Computed values

Calculations on a Zn atom (bonded to 4 O; 3.39 Å from the defect) at an O vacancy holding one H (charge +1; as H on metal; the missing O was bonded to 3 In and 1 Zn; nearest metals In at 1.9 Å, In at 2.5 Å, Zn at 2.6 Å, In at 2.7 Å and In at 3.3 Å) in amorphous oxide with a metal composition of In:Ga:Zn = 2:1:1 with LAK on r2SCAN geometries (remark: such values missed their lab check; a learned potential made the glass; includes a lasting rearrangement of the glass) yield a zinc-67 quadrupolar coupling C_Q of 10.1 MHz.